Calculated properties

Crystal, Space group, Case, Theory, Remark, E_f [eV]
orthorhombic SnGa₂ZnSr, #44, "neutral Snᵢ, 25-atom cell, from the pure elements", r2SCAN+rVV10, -, 3.38
ordered MoSe₁.₆Te₀.₄, -, "neutral Te_Se (site 4 of 8) in a sheet, 30-atom cell, from the pure elements", GGA-PBEsol, -, 0.70
rhombohedral ordered Sn₀.₅Ge₀.₅S₀.₂₅Te₀.₇₅, #160, "neutral V_Sn (3-fold site), 32-atom cell, from the pure elements", r2SCAN+rVV10, doubtful, 0.49
rhombohedral InZnRhSr, #160, "neutral Rh_In, 32-atom cell, from the pure elements", GGA-PBEsol, -, 0.67
tetragonal Ag₅Y₂Mg, #139, "neutral Ag_Mg, 32-atom cell, from the pure elements", r2SCAN+D3(BJ), doubtful: it includes the strain energy of another functional's geometry, 0.32
tetragonal Pt₃RuCa₂Si₄, #115, "neutral V_Pt (5-fold site), 30-atom cell, from the pure elements", r²SCAN, -, 3.00
orthorhombic Cu₅Ag₂Ni, #47, "neutral Cᵢ, 32-atom cell, from the pure elements", DFT-LDA, doubtful: it includes the strain energy of another functional's geometry, 1.13
monoclinic ordered In₀.₃₇₅Ga₀.₁₂₅Al₀.₅Sb, #6, "neutral Sb_In (site 2 of 3), 32-atom cell, from the pure elements", r²SCAN, doubtful, 1.83
Mg2InAl3O8, C2/m, "neutral Mg vacancy, 28-atom cell, from the pure elements", r²SCAN, -, 8.82
cubic Mo₂VNb, #225, "neutral Mo_Nb, 32-atom cell, from the pure elements", MS1, doubtful: it includes the strain energy of another functional's geometry, -0.06
tetragonal Al₄Co₂Ru₃Nb, #99, "neutral V_Ru (next to 8 Al, 2 Co and 4 Ru), 40-atom cell, from the pure elements", GGA-PBEsol, -, 1.58
rhombohedral AlFeF₆, #148, "neutral Fe_Al, 32-atom cell, from the pure elements", vdW-DF-C09, doubtful: it includes the strain energy of another functional's geometry, 5.94
orthorhombic CuAg₃Ba₄, #25, "neutral V_Ba (next to 7 Ag), 32-atom cell, from the pure elements", HSE, doubtful: it includes the strain energy of another functional's geometry, 1.50
Sn3Si5, P-4m2, "neutral Si vacancy (next to 2 Si and 2 Sn), 32-atom cell, Sn-rich", DFT-LDA, doubtful: it includes the strain energy of another functional's geometry, 2.45
elpasolite VNaRb₂F₆, -, "neutral Vac_F, 30-atom cell, from the pure elements", GGA-PBEsol, -, 5.58
tetragonal ZnPt₉Ti₂, #123, "neutral V_Pt (site 1 of 4), 24-atom cell, from the pure elements", GGA-PBEsol, -, 1.87